First-principles data

1. Cd3GeO in #221, in the Ca3GeO lattice: r2SCAN mean distance to the nearest neighbour 2.547 Å, mean distance from the Cd site to its 2 nearest neighbours 2.352 Å
2. SnSeO in P31, +1% biaxial strain in the (0001) plane, other dimensions held: r2SCAN mean distance to the nearest neighbour 2.148 Å, shortest distance from Sn to its first shell of neighbours 1.960 Å, longest distance from Sn to its first shell of neighbours 1.977 Å
3. CaPtPdGe2 in #119, in the CaCoPdGe2 lattice: r2SCAN mean distance to the nearest neighbour 2.594 Å, mean distance from the Pt site to its 4 nearest neighbours 2.469 Å
4. Ti3Sn in #59, uniaxial ε_[001] = +2%, ε_⊥ = 0: r2SCAN mean distance to the nearest neighbour 2.843 Å, shortest distance from Sn to its first shell of neighbours 2.856 Å, longest distance from Sn to its first shell of neighbours 3.122 Å
5. laitakarite (Bi4Se3) in #166, uniaxial ε_[0001] = +2.4%, ε_⊥ = 0: r2SCAN+D3(BJ) mean distance to the nearest neighbour 2.950 Å, shortest distance from Bi to its first shell of neighbours 2.887 Å, longest distance from Bi to its first shell of neighbours 3.095 Å
6. TaGeNi12Ga2 in #139, (001) plane strained biaxially by -4.5%, remaining dimensions unchanged: r2SCAN mean distance to the nearest neighbour 2.404 Å, shortest distance from Ga to its first shell of neighbours 2.417 Å, longest distance from Ga to its first shell of neighbours 2.470 Å
7. TaPt2Al5 in I4/mmm, on the lattice of TaNi2Al5: r2SCAN mean distance to the nearest neighbour 2.564 Å, mean distance from the Pt site to its 12 nearest neighbours 2.649 Å
8. TiCl3 (titanium trichloride), two-dimensional crystal, uniaxially strained by +1% along a shortest lattice vector: r2SCAN mean distance to the nearest neighbour 2.407 Å, height between the outermost atoms 3.006 Å, shortest distance from Ti to its first shell of neighbours 2.398 Å, longest distance from Ti to its first shell of neighbours 2.466 Å, transverse strain in the plane -3.124 %
9. NiPtAl2 in #123, +1.5% shear, axes [100] and [001]: r2SCAN mean distance to the nearest neighbour 2.566 Å, shortest distance from Ni to its first shell of neighbours 2.566 Å, longest distance from Ni to its first shell of neighbours 3.203 Å
10. Cu8Ge in #139, (001) plane strained biaxially by +1%, remaining dimensions unchanged: r2SCAN mean distance to the nearest neighbour 2.544 Å, shortest distance from Ge to its first shell of neighbours 2.582 Å, longest distance from Ge to its first shell of neighbours 2.596 Å
11. orthorhombic copper germanide, uniaxial ε_[010] = +2.4%, ε_⊥ = 0: r2SCAN mean distance to the nearest neighbour 2.579 Å, shortest distance from Ge to its first shell of neighbours 2.576 Å, longest distance from Ge to its first shell of neighbours 2.691 Å
12. Ti3Co3RuAl in #20, +6.75% shear, axes [100] and [010]: PBEsol mean distance to the nearest neighbour 2.460 Å, shortest distance from Co to its first shell of neighbours 2.429 Å, longest distance from Co to its first shell of neighbours 3.006 Å
13. MgGe12, two-dimensional crystal: r2SCAN mean distance to the nearest neighbour 2.402 Å, height between the outermost atoms 4.323 Å, lattice constant a 7.036 Å, mean distance from the Ge site to its 3 nearest neighbours 2.345 Å
14. TiMoCo in #44, in the WMoCo lattice: PBEsol mean distance to the nearest neighbour 2.597 Å, mean distance from the Ti site to its 11 nearest neighbours 2.691 Å
15. Mg3Pt2Al4 in #12, in the Mg3Pt2Ga4 lattice: r2SCAN mean distance to the nearest neighbour 2.575 Å, mean distance from the Al site to its 10 nearest neighbours 2.822 Å
16. In2Tl2Al3As7 in #160, in the In2Tl2Al3Sb7 lattice: r2SCAN mean distance to the nearest neighbour 2.723 Å, mean distance from the As site to its 4 nearest neighbours 2.788 Å
17. TiSnTeS3, two-dimensional crystal, in the ZrSnTeS3 lattice: r2SCAN mean distance to the nearest neighbour 2.528 Å, height between the outermost atoms 3.183 Å, mean distance from the Ti site to its 4 nearest neighbours 2.428 Å
18. CaNi2Pd2Al6 in #38, in the CaNi2Pd2Ga6 lattice: r2SCAN mean distance to the nearest neighbour 2.538 Å, mean distance from the Al site to its first shell of neighbours 2.755 Å
19. V2MoAl in #131, uniaxial ε_[110] = -1.5%, ε_⊥ = 0: r2SCAN mean distance to the nearest neighbour 2.463 Å, shortest distance from Mo to its first shell of neighbours 2.457 Å, longest distance from Mo to its first shell of neighbours 2.963 Å
20. Ti4PbSn in P-6m2, on the lattice of Ti4GaSn: r2SCAN mean distance to the nearest neighbour 2.693 Å, mean distance from the Pb site to its 11 nearest neighbours 2.880 Å
21. Y4Zn3In in R-3m, +2% biaxial strain in the (11-20) plane, other dimensions held: r2SCAN mean distance to the nearest neighbour 3.094 Å, shortest distance from Zn to its first shell of neighbours 3.071 Å, longest distance from Zn to its first shell of neighbours 3.711 Å
22. α-Zn3P2 in P42/nmc, -3% biaxial strain in the (001) plane, other dimensions held: HSE06 mean distance to the nearest neighbour 2.328 Å, shortest distance from P to its first shell of neighbours 2.302 Å, longest distance from P to its first shell of neighbours 2.529 Å
23. SrLuF5 in Immm, on the lattice of SrScF5: HSE06 mean distance to the nearest neighbour 2.110 Å, mean distance from the Lu site to its 6 nearest neighbours 2.084 Å
24. MnGeBr4 in C2/m, on the lattice of MnGeCl4: r2SCAN+rVV10 mean distance to the nearest neighbour 2.645 Å, mean distance from the Br site to its 3 nearest neighbours 2.678 Å
25. Sn2Mn3S3Se2 in R3m, on the lattice of Sn2Cd3S3Se2: PBEsol mean distance to the nearest neighbour 2.567 Å, mean distance from the Mn site to its 4 nearest neighbours 2.522 Å
26. Ba4Al6O12Te in #217, in the Sr4Al6O12Te lattice: HSE06 mean distance to the nearest neighbour 1.956 Å, mean distance from the Ba site to its 3 nearest neighbours 2.651 Å
27. MgAgZn2Te4 in #40, in the MgAgZn2Se4 lattice: r2SCAN mean distance to the nearest neighbour 2.580 Å, mean distance from the Te site to its 4 nearest neighbours 2.712 Å
28. V2CrFe in #225, +1.5% shear, axes [110] and [001]: r2SCAN mean distance to the nearest neighbour 2.463 Å, shortest distance from V to its first shell of neighbours 2.462 Å, longest distance from V to its first shell of neighbours 2.500 Å
29. Cs2CdSnTeSe3 in #8, in the Cs2ZnSnTeSe3 lattice: HSE06 mean distance to the nearest neighbour 2.839 Å, mean distance from the Cd site to its 4 nearest neighbours 2.741 Å
30. TiIr5 in #216, in the TiCo5 lattice: r2SCAN mean distance to the nearest neighbour 2.451 Å, mean distance from the Ir site to its first shell of neighbours 2.494 Å
31. MgCoAu2B in #123, in the MgCoCu2B lattice: r2SCAN mean distance to the nearest neighbour 2.097 Å, mean distance from the Au site to its 2 nearest neighbours 1.970 Å
32. CdSn5O6, two-dimensional crystal, both in-plane lattice constants changed by +1.6%: r2SCAN mean distance to the nearest neighbour 2.169 Å, height between the outermost atoms 2.328 Å, shortest distance from Cd to its first shell of neighbours 2.191 Å, longest distance from Cd to its first shell of neighbours 2.215 Å